Computed values

SrFeIrSe6 (P312) by LDA (remark: doubtful) → formation energy from the elements -0.51 eV/atom
Li5Ni intermetallic (P-62m), using the Li5Pd cell parameters by PBEsol → lowest zone-center optical phonon frequency (negative if imaginary) 115.7 cm⁻¹
AgPbBr3 (Pm), -1.2% biaxial strain in the (001) plane by HSE06+BSE → refractive index at 589 nm including excitonic effects 2.383
Ca4ZnAl intermetallic (P4/mmm) by r2SCAN → formation energy from the elements -0.16 eV/atom
NbW3 intermetallic (Immm) by optB86b-vdW → average DOS within approximately ±0.2 eV of the Fermi level 0.397 states/eV per atom, Fermi velocity averaged over the Fermi surface 7.764 10⁵ m/s
cesium potassium gold chloride (CsK3AuCl3) (Pm-3m), (111)-plane biaxial strain: +3% by HISS+SOC → calculated energy gap 4.33 eV
NiInSn (Ima2) by PET-OMat-S (machine-learned potential) → K0 81 GPa
In3As2Sb (Imm2) by vdW-DF3-opt1 (remark: doubtful: it includes the strain energy of another functional's geometry) → formation energy from the elements -0.17 eV/atom
yttrium lead niobium oxide (YPb2NbO6) (C2/m) by LDA → average volume per atom 13.9 A^3/atom
Pb2HgSe2Te (P-3m1) by r2SCAN (remark: doubtful: the gap is so narrow that the bands may be inverted) → electron effective mass m* 0.18 m_e
Nb5Pt (C2/m) by HSE06 → lowest zone-center optical phonon frequency (negative if imaginary) 108.0 cm⁻¹
NaScCuAgCl6 (R3) by PBEsol → static k value 9.1
calcium palladium germanide (CaPdGe) (P63/mmc) by HSE06 → average DOS within approximately ±0.2 eV of the Fermi level 0.403 states/eV per atom
Ag4Pb2S2Te3Se (P1) by vdW-DF2 → formation energy from the elements -0.15 eV/atom
Pb3ZnSSe3 (Amm2) by MS1 → electron effective mass m* 0.25 m_e
Sn2TiS5Se (Cm) by r2SCAN+rVV10 → D_calc 4.283 g cm⁻³, avg. NN distance rNN 2.512 angstrom, unit cell dimension a 13.40 angstrom, cell parameter along the b axis 3.606 angstrom, length of lattice vector c 8.749 angstrom, cell angle beta (conventional cell) 105.8 °
TiNiSn (titanium nickel stannide) (P63/mmc) by HSE06 → average DOS within approximately ±0.2 eV of the Fermi level 0.648 states/eV per atom
Ba2SiS4 (Ama2) by LDA (remark: doubtful: it includes the strain energy of another functional's geometry) → formation energy from the elements -1.69 eV/atom
PbTa2O6 (lead metatantalate) (P4/mmm) by r2SCAN+rVV10 → calculated energy gap 2.63 eV
BaMg2SeS2 (Immm), +3% uniaxial strain along [001], other dimensions held by r2SCAN (remark: without LO-TO splitting) → highest-frequency Γ mode without LO–TO splitting 284 cm⁻¹
TiCu2Al (Fm-3m), +1.6% biaxial strain in the (001) plane by MS0 → average DOS within approximately ±0.2 eV of the Fermi level 0.399 states/eV per atom, Fermi velocity averaged over the Fermi surface 5.267 10⁵ m/s, energy difference ΔE with respect to the unstrained lattice 1.947 meV atom⁻¹, average in-plane stress (σxx + σyy)/2 (tensile > 0) 2.327 GPa
Ge3Si2C (P3m1), (10-10)-plane biaxial strain: -0.5% by HSE06 → calculated energy gap 0.00 eV
VPt3Zn2 intermetallic (P4/mmm) by rev-vdW-DF2 → average volume per atom 14.4 A^3/atom
zinc cadmium indium sulfide (Zn2Cd3In2S8) (F222) by PET-OMAD-S (machine-learned potential) → K0 49 GPa
Cs2AlH5 (P4/mmm) by PBEsol+D3(BJ) (remark: doubtful) → direction-averaged hole mass mh (harmonic mean) 1.181 m_e
strontium cadmium oxide (SrCdO2) (R-3m) by vdW-DF-cx (remark: doubtful) → direction-averaged hole mass mh (harmonic mean) 0.994 m_e
GeSi2C2Sn (I-4m2) by PBEsol → average DOS within approximately ±0.2 eV of the Fermi level 0.185 states/eV per atom
Cu4Sn2Se3STe2 (P1) by PBEsol (remark: without LO-TO splitting) → highest-frequency Γ mode without LO–TO splitting 301 cm⁻¹
Sn5S2SeTe2 (C2/m) by HSE06 → average volume per atom 27.9 A^3/atom
titanium molybdenum tantalum silicide (TiMo2TaSi4) (Pmm2), [010] axis strained uniaxially by -3% by PET-OMAD-S (machine-learned potential) → lowest zone-center optical phonon frequency (negative if imaginary) 62.60 cm⁻¹
Cs4PI (R-3m) by HSE06 → calculated energy gap 0.46 eV
RhCu4Al5 intermetallic (P4/mmm) by PET-OMat-S (machine-learned potential) (remark: without LO-TO splitting) → highest-frequency Γ mode without LO–TO splitting 349 cm⁻¹